With PBE, we obtain for TiSi4C5 (I-4m2) (remark: doubtful) a low-frequency dielectric constant of 13.7.
With PBE+rVV10L, we obtain for TiMoAlC (P-3m1) (+3% biaxial strain in the (0001) plane, other dimensions held) a density of states within about 0.2 eV of the Fermi energy of 0.304 states/eV per atom.
Calculations on CoCu (P-6m2) with AM05 yield a magnetization M of 0.77 μ_B/atom.
Calculations on MgHgSe2 (P-4m2) with PET-OMAD-S (machine-learned potential) yield a lowest q = 0 optical phonon frequency ν_opt (minus sign if imaginary) of 32.94 cm⁻¹.
With PBEsol, we obtain for BeZnSeTe (R3m) a mean atomic volume of 22.4 Å³ per atom.
Calculations on MgAl2 (Fd-3m) with PBEsol yield a density of states within about 0.2 eV of the Fermi energy of 0.363 states/eV per atom.
Calculations on SrZrO3 (Pnma) (-1% uniaxial strain along [010]) with r2SCAN yield an electron effective mass m* of 0.69 mₑ.
Calculations on SnSSe (Pc) with r2SCAN yield a mean atomic volume of 30.8 Å³ per atom.
Calculations on InGaPAs (Cm) with PBEsol yield a computed min. direct gap of 0.330 eV.
Calculations on HfTi3O8 (Immm) with GLLB-SC (remark: doubtful) yield an electron effective mass m* of 1.33 mₑ.
With r2SCAN, we obtain for HfSnO4 (P-42_1m) a hole conductivity effective mass (directional harmonic mean) of 1.701 mₑ.
Calculations on CoFe (Cm) (under uniaxial strain of +2.4% in the [100] direction) with PBEsol yield a d_max from Fe to its first coordination shell of 2.446 Å and a mean lateral strain ε_lat of -0.831 %.